Calculated properties

AlSr₂Zn₃ (P6̄m2)
functional: DFT-LDA
ΔH_f: -0.21 eV atom⁻¹

Ba₂LaO₆Zr (C2/m), -1.6% uniaxial strain along [010]
functional: MACE-MPA-0 (machine-learned potential)
remark: without LO-TO splitting
highest optical phonon frequency at Γ: 630 cm⁻¹

Al₃AsSb₂ (P3m1), at 0.5 GPa
functional: PET-OMAD-S (machine-learned potential)
average κ_L at 300 K: 27.30 W/(m·K)
in-plane (⊥ c) lattice thermal conductivity at 300 K: 28.94 W/(m·K)
c-axis component of the lattice thermal conductivity tensor at 300 K: 24.02 W/(m·K)
average κ_L at 300 K (isotopically pure): 27.70 W/(m·K)

In₂Ni (Fm3̄m)
functional: DFT-LDA
remark: doubtful
near-Fermi-level density of states (DOS, window half-width ≈ 0.4 eV): 0.385 states/eV per atom

BeSe₂Zn (Pna2₁)
functional: r2SCAN meta-GGA
minimum optical phonon frequency ω_min at the Γ point (imaginary modes negative): 69.92 cm⁻¹
⟨ε_∞⟩: 5.961
direction-averaged n(0): 2.442

B₂Hf₄InP (P6̄m2)
functional: r2SCAN meta-GGA
basal-plane resistivity due to electron-phonon scattering at 300 K: 32.29 micro-ohm cm
ρ_ph(300 K) along c: 596.4 micro-ohm cm
dimensionless electron–phonon coupling λ_el-ph: 0.625
electronic MFP λ_e (T = 300 K): 3.471 nm

CoPt₃ (C2/m), +3.6% biaxial strain in the (001) plane, other dimensions held
functional: r2SCAN meta-GGA
mean nearest-neighbor separation: 2.755 Å
distance from platinum to the closest atom in its first coordination shell: 2.750 Å
longest center-to-vertex distance in the Pt coordination polyhedron: 2.859 Å

AlNbNi₆ (P6̄m2)
functional: DFT (PBEsol)
elastic modulus C33: 406.9 GPa
elastic modulus C44: 67.80 GPa
Poisson's ratio (Voigt–Reuss–Hill average): 0.318
isotropic aggregate V_P: 6.306 km s⁻¹
isotropic aggregate V_S: 3.261 km s⁻¹
Debye temperature from elastic wave velocities: 482.8 K